{"compound": "Zn3Au2Nb(101) surface", "space_group": "P4/mmm, no. 123", "system": "8.3 Å thick layer", "method": "SOGGA", "remark": "doubtful: it includes the strain energy of another functional's geometry", "γ_surf [J/m²]": 1.71}
{"compound": "CuPt2Co4", "space_group": "R-3m, no. 166", "method": "PBEsol", "elastic stiffness coefficient c13 [GPa]": 130.7, "elastic stiffness coefficient c33 [GPa]": 391.3, "elastic stiffness coefficient c44 [GPa]": 92.25, "highest spin magnetic moment among all atomic sites [Bohr magnetons]": 1.815, "isotropic Poisson ratio (VRH)": 0.292, "polycrystalline longitudinal elastic wave velocity vl [km/s]": 5.351}
{"compound": "CuAuCaGe2", "space_group": "I-4m2, no. 119", "method": "HSE03", "computed electronic band gap [eV]": 0.00}
{"compound": "cesium aluminum chloride (CsAlCl4)", "space_group": "Pnma, no. 62", "system": "(100) slab, 11.6 Å thick layer", "method": "HSE06", "computed Eg (direct) [eV]": 6.718}
{"compound": "Si5C", "space_group": "P-3m1, no. 164", "system": "Ge_C, substituted fraction x = 1/6", "method": "PBEsol", "electronic density of states near the Fermi level (within about 0.4 eV) [states/eV per atom]": 0.114}
{"compound": "AgZnGaS3", "space_group": "Cm", "system": "Se substituting for S (next to 1 Ag, 1 Ga and 2 Zn), 1 in 18", "method": "HSE06", "computed largest spacing between adjacent energy levels near the Fermi level [eV]": 1.844, "computed HOMO-LUMO gap [eV]": 1.844}
{"compound": "VKSe2(11-20) surface", "space_group": "P63/mmc, no. 194", "system": "5.2 Å thick layer", "method": "r²SCAN", "remark": "doubtful: the cells may differ in a second way, such as a distortion that only some of them made, so their differences needn't come from the stated change", "E_vac − E_CBM [eV]": 3.47}
{"compound": "L12 Pd3Fe(311) surface", "system": "4.6 Å thick layer", "method": "PET-OMat-S (machine-learned potential)", "γ_surf [J/m²]": 1.60}